First-principles data

According to r2SCAN+rVV10, a normally bonded Si-N pair near the polar-face 4H-SiC/nitrided SiO2 interface (0.3 Å into the amorphous SiO2 from interface 1, the Si face, (0001), of 4H-SiC against nitrided SiO2, total charge 0, reaction: Si-N + NH3 → Si-NH2 + H-N) (remark: one path at one site in one model; not checked against measurements) has an energy of the reaction-path starting point relative to the neutral site and NH3 at infinite separation of -0.14 eV and a final-state energy on the reaction path, measured from the unreacted neutral site and isolated NH3 of 2.03 eV.
At the HISS level, a regular As-As bond near the interface of Al2O3 on As-terminated GaAs(001) (1.0 Å into the GaAs from interface 1, the upper As-terminated (001) face of GaAs against Al2O3, total charge 0, reaction: As-As + NH3 → As-NH2 + H-As) (remark: one path at one site in one model; not checked against measurements) shows an energy of the reaction-path starting point relative to the neutral site and NH3 at infinite separation of -0.70 eV and an energy at the top of the minimum-energy path relative to the unreacted neutral site and isolated NH3 of 1.63 eV.
According to r2SCAN, a regular Si-O bond near the interface of orthorhombic Hf0.5Zr0.5O2(100) on amorphous SiO2 (0.6 Å into the amorphous SiO2 from interface 1, total charge 0, reaction: among the atoms of Si-O + NH3, a step that breaks Hf-O, Hf-O and N-H and forms Hf-O and O-H) (remark: one path at one site in one model; not checked against measurements) has an energy of the reaction-path starting point relative to the neutral site and NH3 at infinite separation of -1.56 eV and a final-state energy on the reaction path, measured from the unreacted neutral site and isolated NH3 of 0.92 eV.